DFT results

## Ti3MoAl2 in P4/mmm, tetragonal
DFT (PBEsol) results
frequency of the lowest Γ-point optical mode (negative values denote imaginary frequencies): 131.9 cm⁻¹

## LaMnSi in P4/nmm, tetragonal
r2SCAN+D3(BJ) results
net spin moment: 0.7 μB/atom
lab value: saturation moment per atom = 0.08 μB (PbFCl type)

## KCd2AlS4 in I-42m, tetragonal
AM05 results
me*: 0.19 m_e

## CoAlSi in P4/nmm
DFT (r2SCAN) results
electronic DOS in a window of about ±0.4 eV centered on the Fermi energy: 0.486 states/eV per atom
max. Γ phonon freq. (computed cell): 466.0 cm⁻¹

## Rh5Zn in P4/mmm, tetragonal, (001) in-plane biaxial strain of +1.6%
DFT (LDA) results
electronic DOS in a window of about ±0.2 eV centered on the Fermi energy: 1.246 states/eV per atom
E(ε) − E(0): 7.449 meV/atom
average in-plane stress (σxx + σyy)/2 (tensile > 0): 5.262 GPa

## InGaSSe in P6_3mc, hexagonal, applied [1-100]–[0001] shear of +0.75%
r2SCAN+D3(BJ) results
computed Eg: 1.1 eV

## WPd2Ag in P4/mmm, tetragonal, (001) in-plane biaxial strain of +1.5%
DFT (PBEsol) results
remark: without LO-TO splitting
highest optical phonon frequency at Γ: 211 cm⁻¹

## Ca6Se3O2 in C2/m
MACE-MPA-0 (machine-learned potential) results
compression modulus: 44 GPa

## MgCd3Hg2S6 in P3m1, trigonal, under uniaxial strain of +0.8% in the [11-20] direction
hybrid DFT (HSE06) results
computed smallest direct gap: 1.337 eV
E(ε) − E(0): 0.263 meV/atom
longitudinal stress in uniaxial tension (+) or compression (−): 0.419 GPa

## Pb3ZnS4 in P4/mmm, tetragonal
HISS results
single-crystal elastic constant C13: 17.86 GPa
single-crystal elastic constant C33: 98.84 GPa
single-crystal elastic constant C44: 13.77 GPa
ν_VRH: 0.282
longitudinal sound speed in the polycrystalline material: 3.520 km s⁻¹
transverse elastic wave velocity in the polycrystal: 1.938 km s⁻¹

## Ca2P2O7 in C2/m, monoclinic
HISS results
remark: without LO-TO splitting
highest optical phonon frequency at Γ: 1155 cm⁻¹

## CsRbSn2F6 in Amm2, orthorhombic
DFT (r2SCAN) results
remark: without LO-TO splitting
highest optical phonon frequency at Γ: 497 cm⁻¹

## ZnHgC4N4Se3S in P1, triclinic
r2SCANh results
computed smallest direct gap: 3.656 eV

## Ru2ZnAl3 in Cmmm, orthorhombic
r2SCAN-L results
remark: doubtful: it includes the strain energy of another functional's geometry
heat of formation: -0.5 eV/atom

## cubic BaFeO3 in Pm-3m, cubic, (111) in-plane biaxial strain of +2.4%
DFT (PBEsol) results
electronic DOS in a window of about ±0.2 eV centered on the Fermi energy: 0.232 states/eV per atom
electron spin polarization in an energy window around EF: -17.87 %
largest local magnetic moment (spin contribution): 2.811 Bohr magnetons
E(ε) − E(0): 14.88 meV/atom
average in-plane stress (σxx + σyy)/2 (tensile > 0): 7.994 GPa

## Na2AgCuSe2 in P-6m2, hexagonal
DFT (r2SCAN) results
ρ: 4.868 g/cm³
average nearest-neighbour interatomic distance: 2.721 Å
lattice parameter along the a axis: 4.321 Å
c: 7.919 Å
mean Cu-site bond distance (CN = 3): 2.495 Å

## SrSc2In3 in P4/mmm
HISS results
electronic DOS in a window of about ±0.2 eV centered on the Fermi energy: 0.472 states/eV per atom

## In3Ga2P4Sb in R3m
DFT (LDA) results
computed Eg: 0.0 eV

## BaAg3Ge in I4mm, tetragonal
hybrid DFT (HSE06) results
electronic DOS in a window of about ±0.2 eV centered on the Fermi energy: 0.331 states/eV per atom
shear modulus (VRH average): 19.51 GPa
polycrystalline Young's modulus (Hill): 52.06 GPa
single-crystal elastic constant C11: 109.0 GPa
single-crystal elastic constant C12: 11.67 GPa
single-crystal elastic constant C13: 37.31 GPa

## Au2Al2SeS3 in Cm, monoclinic
DFT (PBEsol) results
me*: 0.40 m_e

## Li5PS in P4/mmm, tetragonal
DFT (PBEsol) results
heat of formation: -0.9 eV/atom

## Ti3MoSi2Ge2 in Pmm2, orthorhombic
DFT (PBEsol) results
frequency of the lowest Γ-point optical mode (negative values denote imaginary frequencies): 93.03 cm⁻¹
electron-phonon coupling parameter: 0.403
conduction-electron mean free path at room temperature: 5.202 nm

## MgCdGe2As4 in I-4, tetragonal, under uniaxial strain of +1% in the [100] direction
DFT (r2SCAN) results
E(ε) − E(0): 0.457 meV/atom
longitudinal stress in uniaxial tension (+) or compression (−): 0.593 GPa

## TiGeO4 in I-4m2, -2.4% biaxial strain in the (001) plane
DFT (PBEsol) results
computed Eg: 2.6 eV

## LaTlOSe2 in Aem2, orthorhombic
DFT (r2SCAN) results
hole effective mass mh* harmonically averaged over directions: 0.629 m_e

## In7N3Sb4 in R3
DFT (PBEsol) results
electronic DOS in a window of about ±0.4 eV centered on the Fermi energy: 0.221 states/eV per atom

## Cd3HgS2Se2 in R3m, rhombohedral, +3% (10-10) biaxial strain, out-of-plane dimension fixed
r2SCANh results
computed smallest direct gap: 0.967 eV
E(ε) − E(0): 18.19 meV/atom
average in-plane stress (σxx + σyy)/2 (tensile > 0): 3.369 GPa

## Al3PSb2 in P3m1, trigonal
HISS+SOC results
computed Eg: 1.1 eV

## SrCu3Zn2 in P6/mmm, hexagonal, in the unit cell of SrRh3Zn2
rMS-RPBEl results
electronic DOS in a window of about ±0.2 eV centered on the Fermi energy: 0.341 states/eV per atom

## Ag2SCl6 in C2/m, monoclinic
r2SCAN+rVV10 results
remark: doubtful: it includes the strain energy of another functional's geometry
heat of formation: -0.4 eV/atom

## MgLu2Zn in Fm-3m
HISS results
frequency of the lowest Γ-point optical mode (negative values denote imaginary frequencies): 103.5 cm⁻¹

## TiRuAl2 in Fm-3m, cubic, in the unit cell of TiAgAl2
r2SCAN+D3(BJ)-ATM results
electronic DOS in a window of about ±0.2 eV centered on the Fermi energy: 1.070 states/eV per atom
average Fermi velocity: 2.501 10⁵ m/s
electron spin polarization in an energy window around EF: 75.20 %
largest local magnetic moment (spin contribution): 0.645 Bohr magnetons